We ran rev-vdW-DF2 on the reaction cyclo[C(C(C)(CH3))CHCC(CH2)CHCH]* + O* → cyclo[C(C(C)(CH3))CCC(CH2)CHCH]* + OH* on Ru(0001) (remark: this method missed its lab check; the barrier may be too low, as DFT didn't follow the whole path) and found that its E_a relative to separately adsorbed reactants is 1.79 eV.